Calculated properties

* Sn₂SiSe₄ [P2₁/c, #14]: r2SCAN+rVV10 mean Bader basin volume (Sn) 26.1 Å³, mean Bader basin volume (Si) 8.0 Å³, mean Bader basin volume (Se) 34.2 Å³
* Sc2(TeO3)3 [P63/m]: DFT (r2SCAN) theoretical least direct gap 4.29 eV, theoretical band gap with spin-orbit coupling 4.24 eV
* Sr₂Ag₃Zn₅ [P-4m2, #115]: DFT (r2SCAN) reflectance (450 nm) 72 %, reflectance (550 nm) 78 %, reflectance (633 nm) 80 %, reflectance (650 nm) 79 %
* K₂ReI₂Cl₄ [I4/mmm, #139]: r2SCAN+rVV10 shifted to the HSE06 gap onset of direct absorption at 1 per μm 3.10 eV, theoretical onset above band gap 0.27 eV, onset of direct absorption at 10 per μm 3.14 eV, direct absorption at 589 nm 0.00 per μm, efficiency of an ideal solar cell 0.5 μm thick by direct absorption 2.7 %
* PaSeBr [Pmmn, #59]: hybrid DFT (HSE06) theoretical band gap 0.15 eV
* NaMg2RuH7 [P63/mmc]: r2SCAN shifted to the HSE06 gap refractive index at long wavelengths 1.95, electronic permittivity 3.81, refractive index at 589 nm 2.00, birefringence at long wavelengths 0.084, birefringence at 589 nm 0.092, Abbe number 30
* YZnGa [P-6m2, #187]: DFT (r2SCAN) electrons per atom (filled shells, Y 4d) 2.3, band centre from the Fermi level (filled shells, Y 4d) -2.10 eV, electrons per atom (filled shells, Zn 3d) 9.9, band centre from the Fermi level (filled shells, Zn 3d) -7.47 eV, electrons per atom (filled shells, Ga 4s) 1.3, band centre from the Fermi level (filled shells, Ga 4s) -6.71 eV
* YAu2Zn2Ga [P-3m1]: DFT (r2SCAN) reflectance (450 nm) 63 %, reflectance (550 nm) 72 %, reflectance (633 nm) 69 %, reflectance (650 nm) 69 %